Computed values

Q: What does r²SCAN+D3(BJ) give for a nanosheet of ZrPtSSe3 [#6] (2 ML) (remark: doubtful)?
A: The ionization potential is 5.55 eV.

Q: What does PBEsol+D3(BJ) give for a nanosheet of In2Ga6Se7S [#8] (1 monolayer) (remark: doubtful)?
A: The ionization potential is 5.54 eV.